Calculated properties

At the r²SCAN+rVV10 level, pseudomorphic Co on monolayer h-BN (remark: this method missed its lab check on wetting; the reference is hcp Co, though this method puts fcc lower) shows an energy per atom to add monolayer 1 from the unstrained bulk metal (negative if it wets) of 1.59 eV, an energy per atom to add monolayer 2 from the unstrained bulk metal of -0.21 eV, an energy per atom to add monolayer 3 from the unstrained bulk metal of 0.07 eV and a change in surface energy from the first monolayer, against the bulk metal of 4.72 J/m².

At the RPBE level, pseudomorphic Co/Pd(100) (remark: the same calculation in r2SCAN+rVV10 missed its lab check on wetting; the program warned about an electronic state; the slab's magnetism may be an artefact) shows an energy per atom to add monolayer 1 from the unstrained bulk metal (negative if it wets) of 0.51 eV, a change in surface energy from the first monolayer, against the bulk metal of 1.03 J/m² and a binding energy per atom of the first monolayer against free atoms (positive if bound) of 3.84 eV.

According to r²SCAN+rVV10, pseudomorphic Ta/Rh(110) (remark: this method missed its lab check on wetting; the slab's magnetism may be an artefact) has an energy per atom to add monolayer 1 from the unstrained bulk metal (negative if it wets) of -0.57 eV, an energy per atom to add monolayer 2 from the unstrained bulk metal of 0.40 eV, an energy per atom to add monolayer 3 from the unstrained bulk metal of 0.22 eV, a change in surface energy from the first monolayer, against the bulk metal of -0.90 J/m², a binding energy per atom of the first monolayer against free atoms (positive if bound) of 8.87 eV and an energy per atom to bury the first monolayer under the substrate's top layer of -0.98 eV.

At the rev-vdW-DF2 level, a pseudomorphically strained Au thin film on an adsorbate-free TiC(100) substrate (remark: the same calculation in r2SCAN+rVV10 missed its lab check on wetting) shows an energy per atom to add monolayer 1 from the unstrained bulk metal (negative if it wets) of 0.39 eV, an energy per atom to add monolayer 2 from the unstrained bulk metal of -0.44 eV, an energy per atom to add monolayer 3 from the unstrained bulk metal of 0.08 eV, a change in surface energy from the first monolayer, against the bulk metal of 0.67 J/m² and a binding energy per atom of the first monolayer against free atoms (positive if bound) of 2.98 eV.

At the r²SCAN+rVV10 level, pseudomorphic Pb on bare TaC(100) (remark: this method missed its lab check on wetting) shows an energy per atom to add monolayer 1 from the unstrained bulk metal (negative if it wets) of -0.03 eV, an energy per atom to add monolayer 2 from the unstrained bulk metal of 0.09 eV, an energy per atom to add monolayer 3 from the unstrained bulk metal of 0.11 eV, a change in surface energy from the first monolayer, against the bulk metal of -0.05 J/m² and a binding energy per atom of the first monolayer against free atoms (positive if bound) of 3.13 eV.

At the rev-vdW-DF2 level, pseudomorphic Os/Ag(110) (remark: the same calculation in r2SCAN+rVV10 missed its lab check on wetting) shows an energy per atom to add monolayer 1 from the unstrained bulk metal (negative if it wets) of 3.63 eV, an energy per atom to add monolayer 2 from the unstrained bulk metal of -0.57 eV, a change in surface energy from the first monolayer, against the bulk metal of 4.87 J/m², a binding energy per atom of the first monolayer against free atoms (positive if bound) of 5.08 eV and an energy per atom to bury the first monolayer under the substrate's top layer of -0.83 eV.

At the DFT-PBEsol level, pseudomorphic Co/Au(100) (remark: the same calculation in r2SCAN+rVV10 missed its lab check on wetting) shows an energy per atom to add monolayer 1 from the unstrained bulk metal (negative if it wets) of 1.40 eV, an energy per atom to add monolayer 2 from the unstrained bulk metal of -0.19 eV, an energy per atom to add monolayer 3 from the unstrained bulk metal of 0.24 eV, a change in surface energy from the first monolayer, against the bulk metal of 2.69 J/m², a binding energy per atom of the first monolayer against free atoms (positive if bound) of 4.42 eV and an energy per atom to bury the first monolayer under the substrate's top layer of -0.85 eV.

At the rev-vdW-DF2 level, pseudomorphic Zn/Au(100) (remark: the same calculation in r2SCAN+rVV10 missed its lab check on wetting) shows an energy per atom to add monolayer 1 from the unstrained bulk metal (negative if it wets) of -0.17 eV, an energy per atom to add monolayer 2 from the unstrained bulk metal of -0.04 eV, an energy per atom to add monolayer 3 from the unstrained bulk metal of 0.02 eV, a change in surface energy from the first monolayer, against the bulk metal of -0.32 J/m², a binding energy per atom of the first monolayer against free atoms (positive if bound) of 1.28 eV and an energy per atom to bury the first monolayer under the substrate's top layer of -0.42 eV.